Calculated properties

Formula; Space group; Case; Method; Remark; Calculated energy band gap [eV]
Mg1 O4 Sn3; I4mm; -; LDA; doubtful: the k-points may have missed a band edge, or a crossing of bands; 0.97
WAlO4; Cmmm; -; vdW-DF-cx; -; 0.00
Co6 Pd1 Ru1; Pmm2; -; LDA; -; 0.00
inverse perovskite Sr3SnO; -; sheared by +4.5% between the [110] and [001] axes; HSE06; -; 0.20
Nb1 O5 V1; P4/nmm; -; HSE06; -; 3.05
CdHfO3; R3; R3 order with 88% unlike pairs; HSE06; -; 3.99
sulfur trioxide; P2_1/c; uniaxial ε_[001] = +2%, ε_⊥ = 0; rev-vdW-DF2; -; 5.08
Cr1 N6 Nb1 W4; P-6m2; alternating spin-up and spin-down (0001) planes; HSE06; -; 0.00
Ag2PbSiO4; I-4; at 8 GPa; HSE06; -; 2.50
Br2 Fe1 I2 Li1; C2; -; WC; -; 0.94
Cu1 Ir2 Zn5; I4/mmm; -; LDA; -; 0.00
Al1 In1 Ir4 Mn2; P4/mmm; -; HSE06; -; 0.00